Computed values

We ran optB88-vdW//rev-vdW-DF2 on the dissociation of adsorbed C2H5 into adsorbed CH3CH and H on Ru(0001) (remark: not checked against measurements) and found that its reaction energy relative to isolated adsorbed species, without coadsorbate interactions is -0.38 eV.
We ran RPBE//rev-vdW-DF2 on the reaction MoOCl2* → MoOCl* + Cl* on Si-terminated Mo5Si3(110) (remark: this method puts whole depositions too far uphill) and found that its reaction energy relative to isolated adsorbed species, without coadsorbate interactions is -0.17 eV.
We ran rev-vdW-DF2//r²SCAN+rVV10 on the reaction [C5H7O2]* + Ru(EtCp)2 → EtCp* + [C5H7O2]Ru(EtCp)* (Ru(EtCp)2 = bis(ethylcyclopentadienyl)ruthenium) at a full inhibitor layer of acetylacetone (enol) (bound by Hacac + OH* → C5H7O2* + H2O; 3.1 per nm²), less one molecule per cell, on amorphous Ta2O5 with 4.7 OH per nm² (1.27 nm² cell) (remark: not checked against measurements; one patch of a glass that a learned potential made; the slab has a lower form) and found that its reaction energy to the adsorbed products, relative to the separated reactants is 2.00 eV.
We ran r²SCAN+rVV10 on the reaction Hacac → C5H7O2* + H* (by C-H scission, with further changes of bonds; Hacac = acetylacetone (enol)) on clean Pt(111) surface (lateral cell area: 1.07 nm²) (remark: not checked against measurements; its electronic state is in doubt; other bonds change too) and found that its reaction energy to the adsorbed products, relative to the separated reactants is -1.80 eV.